DFT results

Formula, Symmetry, Case, Theory, Remark, Result
Sc0.25Bi0.75VO4, I41/amd, random alloy, DFT-HSE06, -, calculated band gap with spin-orbit coupling 3.75 eV; calculated gap bowing 1.45 eV; bowing with spin-orbit coupling 1.60 eV
Zn₂HgMgSe₄, I4̄2m, "(102) facet, Zn2HgMgSe4-terminated, with Zn2HgMgSe4 beneath", r2SCAN+rVV10, -, outer atoms move out from slab middle (Se) 0.17 Å; outer atoms move out from slab middle (Mg) -0.42 Å; outer atoms move out from slab middle (Zn) -0.54 Å; outer atoms move out from slab middle (Hg) -0.48 Å
calcium orthoborate, R3̄c, Be dopant on a B site (Be_B), r2SCAN with HSE06 band edges, further charges may be stable, zero phonon line (electron capture at charge 0) 5.13 eV; relaxation energy (electron capture at charge 0) 1.47 eV; mean phonon energy (electron capture at charge 0) 67 meV; lower bound on the Huang Rhys factor (electron capture at charge 0) 22.0; classical barrier to nonradiative capture (electron capture at charge 0) 2.28 eV; emission peak if radiative (electron capture at charge 0) 3.66 eV
Ru₇Ba₂O₁₈, P1̄, "(011) facet, terminated by O (out of 3 O), with O, Ru, 2 O (out of 3 O) and Ru beneath", DFT-r2SCAN, -, outer atoms move out from slab middle (O) -0.14 Å
AlScNiO₄, Imma, "neutral O vacancy (V_O), site 8h at 0 0.0 0.75, O-rich", r2SCAN+U, -, change of net moment 0.0 μB
cobalt antimony sulfide, Pbca, F dopant on a S site (F_S), r2SCAN with HSE06 band edges, -, unpaired electrons (charge +1) 0.00; unpaired electrons (charge 0) 1; unpaired electrons (charge -1) 2
Na₂CsSi₁₇, Fd3̄m, "(100) facet, terminated by 2 Na, with 2 Si beneath and, on the other side, terminated by 2 Si, with 4 Si beneath", DFT-r2SCAN, -, mean surface energy 0.87 J/m²; mean tensile surface stress averaged over directions -0.2 N/m
wurtzite aluminum nitride, P6₃mc, complex of a C dopant on a N site and a Zr dopant on an Al site (C_N–Zr_Al), DFT-HSE06, C_N–Zr_Al(+4) may not be converged; another spin is within 0.1 eV, net spin moment (charge +4) 0 μB